Computed values

PbCdTe2 in C2/m, #12, -1.5% biaxial strain in the (001) plane, other dimensions held | DFT (PBEsol) | energy relative to the unstrained cell: 5.479 meV/atom | mean in-plane stress, positive in tension: -1.927 GPa
sidorenkite (Na3MnCPO7), +2% uniaxial strain along [001] | MACE-MPA-0 (machine-learned potential) | energy relative to the unstrained cell: 1.310 meV/atom | uniaxial stress, positive in tension: 1.676 GPa
Zr2P2ClBr, sheet, +1% biaxial strain in its plane | AM05 | energy relative to the unstrained cell: 0.869 meV/atom | mean in-plane stress, positive in tension: 0.656 N/m
wurtzite InN in P63mc, #186, -1.5% uniaxial strain along [0001] | GFN1-xTB (tight binding) | energy relative to the unstrained cell: 1.218 meV/atom | uniaxial stress, positive in tension: -1.491 GPa
Ga2AsBi in P3m1, #156, -2% uniaxial strain along [1-100] | SevenNet-0 (machine-learned potential) | energy relative to the unstrained cell: 1.234 meV/atom | uniaxial stress, positive in tension: -0.683 GPa
K3TaNb2O9 in Cmmm, +1% uniaxial strain along [010] | DFT (PBEsol) | energy relative to the unstrained cell: 0.994 meV/atom | uniaxial stress, positive in tension: 2.723 GPa
Zn3InGaO6 in R3m, #160, +3% uniaxial strain along [0001] | DFT (PBE) | energy relative to the unstrained cell: 5.527 meV/atom | uniaxial stress, positive in tension: 5.164 GPa
Zn2SnGeO6 in R3, #146, +1.6% biaxial strain in the (10-10) plane, other dimensions held | DFT (PBEsol) | energy relative to the unstrained cell: 6.644 meV/atom | mean in-plane stress, positive in tension: 6.544 GPa
rock-salt LaN, +1.2% uniaxial strain along [001] | DFT-LDA | energy relative to the unstrained cell: 1.277 meV/atom | uniaxial stress, positive in tension: 2.133 GPa
Ba2HfZrO6 in P4/mmm, #123, +4.5% uniaxial strain along [100], other dimensions held | DFT (PBE) | energy relative to the unstrained cell: 23.82 meV/atom | uniaxial stress, positive in tension: 11.14 GPa
SnGeTe2 in R-3m, #166, +0.8% biaxial strain in the (0001) plane | PET-OMat-S (machine-learned potential) | energy relative to the unstrained cell: 0.790 meV/atom | mean in-plane stress, positive in tension: 0.516 GPa
Ti4CN3 in R-3m, -4.5% biaxial strain in the (0001) plane | GFN1-xTB (tight binding) | energy relative to the unstrained cell: 54.52 meV/atom | mean in-plane stress, positive in tension: -22.38 GPa
Ge3Si7 in R3m, #160, +1.5% biaxial strain in the (0001) plane | DFT (PBE) | energy relative to the unstrained cell: 5.536 meV/atom | mean in-plane stress, positive in tension: 2.769 GPa
3C-SiC in F-43m, #216, +1% biaxial strain in the (111) plane | EDIP (force field) | energy relative to the unstrained cell: 3.253 meV/atom | mean in-plane stress, positive in tension: 4.959 GPa
Li2SrNb2O7 in I4/mmm, #139, +0.5% uniaxial strain along [001] | SevenNet-l3i5 (machine-learned potential) | energy relative to the unstrained cell: 0.071 meV/atom | uniaxial stress, positive in tension: 0.368 GPa
HfZr2S6 in P-3m1, #164, -4.5% biaxial strain in the (0001) plane | DFT (PBEsol) | energy relative to the unstrained cell: 34.85 meV/atom | mean in-plane stress, positive in tension: -2.434 GPa
tetragonal perovskite BaTiO3, -2% uniaxial strain along [100] | DFT-LDA | energy relative to the unstrained cell: 4.287 meV/atom | uniaxial stress, positive in tension: -5.505 GPa
InGa7Se4S4 in Cm, #8, -1% uniaxial strain along [010] | PBE+D3 | energy relative to the unstrained cell: 0.676 meV/atom | uniaxial stress, positive in tension: -0.902 GPa
cubic CsPbF3 in Pm-3m, +1.5% biaxial strain in the (001) plane, other dimensions held | DFT-LDA | energy relative to the unstrained cell: 4.186 meV/atom | mean in-plane stress, positive in tension: 1.983 GPa
Nb3Mo3PtAl in Pmm2, #25, -2.25% biaxial strain in the (100) plane, other dimensions held | PET-MAD-S 1.6 (machine-learned potential) | energy relative to the unstrained cell: 24.03 meV/atom | mean in-plane stress, positive in tension: -11.01 GPa
NbP in I41md, #109, +1% biaxial strain in the (001) plane | MACE-MPA-0 (machine-learned potential) | energy relative to the unstrained cell: 3.751 meV/atom | mean in-plane stress, positive in tension: 3.791 GPa
Pb6SeTe5 in P2/m, #10, +3% shear strain between [100] and [001] | GFN1-xTB (tight binding) | energy relative to the unstrained cell: 9.694 meV/atom | shear stress: 3.556 GPa
Pt4Zn3Ga3 in P2/m, #10, +2.4% biaxial strain in the (001) plane | PET-OMAD-S (machine-learned potential) | energy relative to the unstrained cell: 10.80 meV/atom | mean in-plane stress, positive in tension: 4.266 GPa
chalcopyrite CuInTe2, +1.5% biaxial strain in the (110) plane | PBE+D4 | energy relative to the unstrained cell: 3.584 meV/atom | mean in-plane stress, positive in tension: 1.218 GPa
ZrSnS4, sheet, +3% uniaxial strain in its plane, at right angles to a shortest lattice vector, other dimensions held | DFT (PBEsol) | energy relative to the unstrained cell: 5.859 meV/atom | uniaxial stress, positive in tension: 1.634 N/m
Cu2NiO3 in P42/mmc, #131, +2.4% uniaxial strain along [110], other dimensions held | PET-MAD-S 1.6 (machine-learned potential) | energy relative to the unstrained cell: 3.243 meV/atom | uniaxial stress, positive in tension: 4.130 GPa
tetragonal perovskite PbTiO3, +1% biaxial strain in the (110) plane | MACE-MPA-0 (machine-learned potential) | energy relative to the unstrained cell: 1.487 meV/atom | mean in-plane stress, positive in tension: 1.631 GPa
Li2MgMn3O8 in R-3m, #166, -0.8% biaxial strain in the (0001) plane | CHGNet 0.3.0 (machine-learned potential) | energy relative to the unstrained cell: 0.822 meV/atom | mean in-plane stress, positive in tension: -1.686 GPa
GeS in R3m, -3% biaxial strain in the (0001) plane, other dimensions held | rev-vdW-DF2 | energy relative to the unstrained cell: 17.83 meV/atom | mean in-plane stress, positive in tension: -4.742 GPa
In3Al2GaSe6, sheet, +2.25% biaxial strain in its plane | WC | energy relative to the unstrained cell: 7.194 meV/atom | mean in-plane stress, positive in tension: 1.653 N/m
Ba2TiSnO6 in Pmm2, #25, +1.5% biaxial strain in the (001) plane, other dimensions held | DFT (PBE) | energy relative to the unstrained cell: 6.427 meV/atom | mean in-plane stress, positive in tension: 4.723 GPa
Ga4Al4N7As in Pm, -0.8% uniaxial strain along [100] | PET-OMat-S (machine-learned potential) | energy relative to the unstrained cell: 0.605 meV/atom | uniaxial stress, positive in tension: -1.945 GPa